Computed values

| Compound | Symmetry | Theory | Remark | C44 [GPa] | νH | Isotropic aggregate VP [km/s] | Transverse acoustic velocity vT in polycrystalline form [km/s] | θD from elastic constants [K] |
|---|---|---|---|---|---|---|---|---|
| Pb2Si3C4Ge | I-4m2 | MACE-MPA-0 (machine-learned potential) | doubtful: it relaxed to a cell whose proportions differ from the given one's by over 8% | 47.77 | 0.350 | 5.360 | 2.573 | 344.3 |